Calculated properties

A Hf atom (bonded to 5 O at 2.07 to 2.31 Å and 1 Hf at 3.16 Å; 1.8 Å from the defect's centre; 1.6 Å into the monoclinic HfO2 from the interface) at an O vacancy (charge -1; spin moment 1 μB; 0.8 Å into the monoclinic HfO2 from the interface) in a stack of monoclinic HfO2(001) on amorphous SiO2 was studied in HSE06 ΔSCF (remark: atoms' shifts narrowly missed their lab check; one small model of the interface; the mean of any spin-split line; the frozen core made Hf's shifts 21% too large in test molecules), where its EB(Hf 4f) − mean EB(Hf 4f, interior of defect-free monoclinic HfO2) equals -1.92 eV.

C on O's site next to Sr on Hf's site in monoclinic HfO2 (space group P21/c) (charge -2, on the O site with 3 Hf at 2.04 to 2.14 Å, atom: Hf with 6 O at 1.97 to 2.49 Å and 1 C at 2.11 Å, 2.1 Å from the defect) was studied in HSE06 ΔSCF on r2SCAN geometries (remark: such values missed their lab check, which had only other elements; the frozen core may make Hf's shifts 10 to 20% too large), where its Hf 4f core-level binding energy shift from the defect-free crystal equals -1.41 eV.